[PET-OMAD-S (machine-learned potential)] orthorhombic BaIrO2 (Cmcm), -1% biaxial strain parallel to (010): mean atomic volume = 17 Å^3/atom
[N12] hexagonal CoFe3V2 (P6_3/mmc): net magnetic moment μ = 0.2 μB per atom
[rSCAN] tetragonal Al5Cu4Mn (P4/mmm), lattice parameters set to MnCu4Zn5 values: net magnetic moment μ = 0.3 μB per atom
[r2SCAN+SOC] MgCu2Zn6 (C2/m), on the lattice of MgAu2Zn6: density of states N(E) averaged over approximately EF ± 0.2 eV = 0.292 states/eV per atom